Formula, Symmetry, Functional, Result
La2Ni2Au intermetallic, "Cmmm, no. 65", r²SCAN, mass per unit volume 9.18 g/cm³; decomposition energy ΔEd (compound minus competing phases) 11 meV per atom; E_coh 4.62 eV atom⁻¹; density of states at the Fermi level 0.75 per eV per atom
zirconium diarsenide (ZrAs2), "Pnma, no. 62", r²SCAN, lowest E_f (antisite pair) 3.24 eV